Calculated properties

ordered In₀.₈₇₅Ga₀.₁₂₅P [F4̄3m] by r2SCAN -> temperature derivative of the conduction band minimum energy at 300 K without thermal expansion -0.13 meV/K, zero-point shift ΔE_CBM excluding lattice expansion -22 meV, conduction band edge shift at 300 K (fixed lattice) -51 meV